Q: What does r2SCAN give for Sc3AsS2 (P-3m1)?
A: The D(E) averaged from about 0.2 eV below to about 0.2 eV above E_F is 0.450 states/eV per atom, the directionally averaged bare plasma frequency is 4.931 eV, the in-plane Drude plasma frequency is 5.134 eV, the unscreened plasma frequency along c is 4.498 eV, the orientationally averaged ρλ figure of merit is 13.22 10⁻¹⁶ Ω m² and the ρ_0λ within the basal plane is 12.10 10⁻¹⁶ Ω m².

Q: What does r2SCAN-L give for CuAuYSi2 (I-4m2, no. 119)?
A: The D(E) averaged from about 0.2 eV below to about 0.2 eV above E_F is 0.208 states/eV per atom.

Q: What does LDA give for In2Ti6N (Fm-3m, no. 225)?
A: The D(E) averaged from about 0.2 eV below to about 0.2 eV above E_F is 1.483 states/eV per atom.

Task: estimate the LDA result for PtZrVS6 (P3m1, no. 156) (cell parameters taken from HfZrPtS6).
Answer: D(E) averaged from about 0.2 eV below to about 0.2 eV above E_F 0.404 states/eV per atom, spin polarization around the Fermi energy 78.16 % and highest spin moment of any atom 1.145 μB

Q: What does PBEsol give for ZrSc2Zn2 (I4/mmm, no. 139)?
A: The D(E) averaged from about 0.2 eV below to about 0.2 eV above E_F is 0.936 states/eV per atom, the directionally averaged bare plasma frequency is 3.568 eV, the in-plane Drude plasma frequency is 3.858 eV, the unscreened plasma frequency along c is 2.903 eV, the orientationally averaged ρλ figure of merit is 14.80 10⁻¹⁶ Ω m² and the ρ_0λ within the basal plane is 13.03 10⁻¹⁶ Ω m².

Task: estimate the HSE06 result for SnPtPd2 (P4/mmm, no. 123) (-1.5% isotropic strain within the (001) plane) (remark: doubtful: the average over energy may be far from the value at the Fermi level itself, and can even change the other way).
Answer: D(E) averaged from about 0.2 eV below to about 0.2 eV above E_F 0.201 states/eV per atom

Task: estimate the WC result for Al5Rh3 (Cmm2, no. 35).
Answer: D(E) averaged from about 0.2 eV below to about 0.2 eV above E_F 0.412 states/eV per atom

Q: What does r2SCAN give for YLaSbN2 (I4mm, no. 107)?
A: The D(E) averaged from about 0.2 eV below to about 0.2 eV above E_F is 0.708 states/eV per atom, the directionally averaged bare plasma frequency is 3.454 eV, the in-plane Drude plasma frequency is 3.908 eV, the unscreened plasma frequency along c is 2.291 eV, the orientationally averaged ρλ figure of merit is 17.57 10⁻¹⁶ Ω m² and the ρ_0λ within the basal plane is 13.72 10⁻¹⁶ Ω m².

Q: What does vdW-DF3-opt1 give for Ni2BaP2 (I4/mmm, no. 139)?
A: The D(E) averaged from about 0.2 eV below to about 0.2 eV above E_F is 0.727 states/eV per atom.

Q: What does HSE06 give for AlZn2Ti (P4/mmm, no. 123)?
A: The D(E) averaged from about 0.2 eV below to about 0.2 eV above E_F is 0.300 states/eV per atom, the mean carrier speed at the Fermi energy is 6.504 10⁵ m/s, the G_Hill is 77.31 GPa, the Young's modulus (Voigt–Reuss–Hill average) is 187.7 GPa, the stiffness matrix element C11 is 196.4 GPa and the stiffness matrix element C12 is 70.90 GPa.

Q: What does rVV10 give for WSTe (P-3m1, no. 164)?
A: The D(E) averaged from about 0.2 eV below to about 0.2 eV above E_F is 0.372 states/eV per atom.

Task: estimate the r2SCAN+D3(BJ)+SOC result for famatinite Cu3SbS4 (I-42m) (-1% uniaxial strain along [100]).
Answer: D(E) averaged from about 0.2 eV below to about 0.2 eV above E_F 0.128 states/eV per atom, E(ε) − E(0) 0.306 meV/atom and uniaxial stress σ (positive in tension) -0.509 GPa

Task: estimate the HSE06 result for SnSTe (P6_3mc, no. 186).
Answer: D(E) averaged from about 0.2 eV below to about 0.2 eV above E_F 0.183 states/eV per atom

Task: estimate the r2SCAN result for PdRuF6 (R-3) (+1% biaxial strain in the (0001) plane, other dimensions held) (remark: doubtful: two programs disagree under PBEsol).
Answer: D(E) averaged from about 0.2 eV below to about 0.2 eV above E_F 0.565 states/eV per atom and E(ε) − E(0) 0.669 meV/atom

Task: estimate the BEEF-vdW result for AlIn2Ca3 (Cmmm, no. 65).
Answer: D(E) averaged from about 0.2 eV below to about 0.2 eV above E_F 0.452 states/eV per atom

Q: What does LDA give for Cu3Au-type Cu3Pt (-1.2% isotropic strain within the (001) plane)?
A: The D(E) averaged from about 0.2 eV below to about 0.2 eV above E_F is 0.470 states/eV per atom.

Q: What does r2SCAN+D4 give for CuPt-ordered Ga2AsSb (R3m)?
A: The D(E) averaged from about 0.2 eV below to about 0.2 eV above E_F is 0.016 states/eV per atom.

Q: What does OFR2 give for SnGe6C (P3m1, no. 156)?
A: The D(E) averaged from about 0.2 eV below to about 0.2 eV above E_F is 0.178 states/eV per atom.

Q: What does optB88-vdW give for CaRh2GaSi (I4mm) (at 15 GPa)?
A: The D(E) averaged from about 0.2 eV below to about 0.2 eV above E_F is 0.407 states/eV per atom.

Task: estimate the HSE06 result for Zn2AgZr3 (P4/mmm, no. 123) (+1.6% isotropic strain within the (001) plane).
Answer: D(E) averaged from about 0.2 eV below to about 0.2 eV above E_F 0.570 states/eV per atom, E(ε) − E(0) 2.954 meV/atom and mean biaxial stress (tension positive) 1.211 GPa

Task: estimate the PBEsol result for Al2Ni3PdZr2 (P3m1, no. 156).
Answer: D(E) averaged from about 0.2 eV below to about 0.2 eV above E_F 0.671 states/eV per atom, G_Hill 60.44 GPa, Young's modulus (Voigt–Reuss–Hill average) 161.2 GPa, stiffness matrix element C11 248.7 GPa, stiffness matrix element C12 128.3 GPa and stiffness matrix element C13 112.6 GPa

Task: estimate the SCAN result for Pt2RuSc3 (P4/mmm, no. 123).
Answer: D(E) averaged from about 0.2 eV below to about 0.2 eV above E_F 0.314 states/eV per atom

Q: What does r2SCAN give for AlZnHf4O2 (P-6m2, no. 187)?
A: The D(E) averaged from about 0.2 eV below to about 0.2 eV above E_F is 0.683 states/eV per atom.

Q: What does rVV10 give for Ga3RuMg3Ge2 (P-62m, no. 189)?
A: The D(E) averaged from about 0.2 eV below to about 0.2 eV above E_F is 0.345 states/eV per atom.

Task: estimate the r2SCAN+rVV10 result for TaTiGe (P-62m) (on the lattice of ZrTiGe) (remark: doubtful: the average over energy may be far from the value at the Fermi level itself, and can even change the other way).
Answer: D(E) averaged from about 0.2 eV below to about 0.2 eV above E_F 0.765 states/eV per atom

Task: estimate the HSE06 result for Bi3AlIn2 (Cm, no. 8).
Answer: D(E) averaged from about 0.2 eV below to about 0.2 eV above E_F 0.363 states/eV per atom

Q: What does r2SCAN+SOC give for CuAgCaSi2 (I-4m2, no. 119) (at 1.5 GPa)?
A: The D(E) averaged from about 0.2 eV below to about 0.2 eV above E_F is 0.266 states/eV per atom.

Task: estimate the rev-vdW-DF2 result for SnAu5 (R32, no. 155) (at 15 GPa).
Answer: D(E) averaged from about 0.2 eV below to about 0.2 eV above E_F 0.255 states/eV per atom

Q: What does PBEsol give for C15 V2Ta (Fd-3m, no. 227)?
A: The D(E) averaged from about 0.2 eV below to about 0.2 eV above E_F is 1.492 states/eV per atom.

Q: What does PBEsol give for GaNi2Co (P4/mmm, no. 123)?
A: The D(E) averaged from about 0.2 eV below to about 0.2 eV above E_F is 1.075 states/eV per atom, the mean carrier speed at the Fermi energy is 2.078 10⁵ m/s, the spin polarization around the Fermi energy is -68.85 % and the highest spin moment of any atom is 1.231 μB.

Task: estimate the PBEsol result for anti-ThCr2Si2-type BiGd2O2 (+1% [001] uniaxial strain, lateral dimensions fixed).
Answer: D(E) averaged from about 0.2 eV below to about 0.2 eV above E_F 0.141 states/eV per atom, spin polarization around the Fermi energy -11.89 %, highest spin moment of any atom 6.831 μB, E(ε) − E(0) 0.661 meV/atom and uniaxial stress σ (positive in tension) 1.041 GPa

Q: What does HSE06 give for GaCuMo2 (Pmmm, no. 47)?
A: The D(E) averaged from about 0.2 eV below to about 0.2 eV above E_F is 0.384 states/eV per atom and the mean carrier speed at the Fermi energy is 6.384 10⁵ m/s.